BHN(CH₃)₂* → N(CH₃)₂* + BH* on Mo(111) by r2SCAN+rVV10//rev-vdW-DF2 (remark: not checked against measurements) → reaction energy (each species adsorbed separately) -0.01 eV
amorphous Al₂O₃ with 7.2 OH/nm², reaction [C2H5S]* + MoCl5 → Cl* + [C2H5S]MoCl4 at a full inhibitor layer of ethanethiol (bound by EtSH + OH* → C2H5S* + H2O; 4.5 per nm²), less one molecule per cell,, 1.11 nm² supercell by HSE06-D3(BJ)//r2SCAN+rVV10 (remark: not checked against measurements; one patch of a glass that a learned potential made; the slab has a lower form) → reaction energy (from the separated reactants to the separated products) -0.83 eV
reaction Hdmpd* → dmpd* + H* on Ru(0001), Hdmpd: 2,4-dimethyl-1,3-pentadiene, dmpd: 2,4-dimethylpentadienyl by RPBE//rev-vdW-DF2 (remark: not checked against measurements) → reaction energy (each species adsorbed separately) -0.37 eV
the reaction Ni(Me-amd)* + H* → Ni* + HMe-amd* on Ni-terminated δ-Ni2Si(100) (axes b < a < c), HMe-amd: N,N'-dimethylacetamidine, Me-amd: N,N'-dimethylacetamidinate by optB88-vdW//rev-vdW-DF2 (remark: this method puts whole depositions too far uphill) → reaction energy (each species adsorbed separately) -0.04 eV
bare NiSi(010), in the setting Pnma, whose b is the shortest axis, reaction HfCl4 → HfCl3* + Cl* at a full inhibitor layer of butanethiol (bound by BuSH → C4H9S* + H*; 4.4 per nm²), less one molecule per cell,, 1.13 nm² cell by optB88-vdW//r2SCAN+rVV10 (remark: not checked against measurements; other bonds change too; the reference layer relaxed to a lower form; the slab has a lower form) → reaction energy (from the separated reactants to the adsorbed products) -0.74 eV
Al–ligand bond cleavage in adsorbed Al(CH₃CH(CH₂)CH₃)3Cl yielding surface-bound Al(CH₃CH(CH₂)CH₃)2Cl and CH₃CH(CH₂)CH₃ fragments on Al-terminated Al₃Ti(110) by rev-vdW-DF2 (remark: this method puts whole depositions too far uphill) → reaction energy (each species adsorbed separately) -0.37 eV
amorphous SiO₂ with 4.1 OH/nm², reaction O-H* + Ti(NMe2)4 → O-Ti(NMe2)3* + HNMe2 (Ti(NMe2)4 = tetrakis(dimethylamido)titanium) at a full inhibitor layer of bis(dimethylamino)dimethylsilane (bound by SiMe2(NMe2)2 + H* → SiC4H12N* + C2H7N; 2.1 per nm²), 1.45 nm² supercell by HSE06-D3(BJ)//r2SCAN+rVV10 (remark: not checked against measurements; one patch of a glass that a learned potential made; the slab has a lower form) → reaction energy (from the separated reactants to the adsorbed products) -0.44 eV, reaction energy (from the separated reactants to the separated products) -0.60 eV
stepped Si(001)-(2×1) with rebonded SB steps, H-terminated except at the reaction site, reaction SbCl3(g) → SbCl2* + Cl* (dissociative adsorption) at two neighbouring rebonded atoms at a step's foot (bare Si and bare Si), 4.73 nm² surface cell by rev-vdW-DF2//r2SCAN+rVV10 (remark: not checked against measurements) → reaction energy (from the separated reactants to the product) -3.04 eV
reaction TiBr* → Ti* + Br* on Si-terminated C54-TiSi2(111) precovered with 8.8 Si per nm², surface cell area 1.36 nm² by r2SCAN+rVV10//rev-vdW-DF2 (remark: this method puts whole depositions too far uphill) → reaction energy (each species adsorbed separately) 0.80 eV
the reaction Al(N(CH3)2)3F* → Al(N(CH3)2)2F* + N(CH3)2* on Al-terminated γ-TiAl(110) by r2SCAN+rVV10//rev-vdW-DF2 (remark: this method puts whole depositions too far uphill; the slab's lower magnetic state isn't used) → reaction energy (each species adsorbed separately) -0.65 eV
reaction HCl* → Cl* + H* on Mo/N-terminated β-Mo2N(001) by RPBE//rev-vdW-DF2 (remark: not checked against measurements) → reaction energy (each species adsorbed separately) -1.79 eV
Langmuir–Hinshelwood reaction IrCl(CO)₃* + SiI₃* → Ir(CO)₃* + SiClI₃* on the Si termination of IrSi(011) (axis convention b < a < c) by RPBE//rev-vdW-DF2 (remark: this method puts whole depositions too far uphill) → reaction energy (each species adsorbed separately) 0.86 eV
dissociation of adsorbed cyclo[CCH(O)CH₂CH₂CHCHCH₂CH₂] into cyclo[CCH(O)CH₂CH₂CCHCH₂CH₂]* and H* on Ir(111) by RPBE//rev-vdW-DF2 (remark: not checked against measurements) → reaction energy (each species adsorbed separately) -0.51 eV
decomposition of surface-bound CH₂CCH₂ to surface-bound CH₂CCH and hydrogen adatom on Cu(111) by optB88-vdW//rev-vdW-DF2 (remark: not checked against measurements) → reaction energy (each species adsorbed separately) 0.25 eV
amorphous HfO₂ with 6.7 OH/nm², reaction Hf(NMe2)4 → HfC8H24N4(H)* (in which the surface's O-H bond parts, with what it took from the surface in brackets; Hf(NMe2)4 = tetrakis(dimethylamido)hafnium) at a full inhibitor layer of ethanethiol (bound by EtSH + OH* → C2H5S* + H2O; 3.3 per nm²), less one molecule per cell,, 1.19 nm² supercell by optB88-vdW//r2SCAN+rVV10 (remark: not checked against measurements; one patch of a glass that a learned potential made) → reaction energy (from the separated reactants to the adsorbed products) -2.17 eV
hydrogenated amorphous SiC with 42 atomic percent hydrogen (simulated as Si₄₀C₄₄H₆₀), reaction Si-Si + HF → Si-F + H-Si of one molecule with one Si-Si bond, search over bonds of this kind, lowest result by r2SCAN+rVV10 (remark: this method missed its lab check on reaction energies; the glass is a bond-switching model) → reaction energy (from the free gas and the empty glass, negative if favourable) -2.19 eV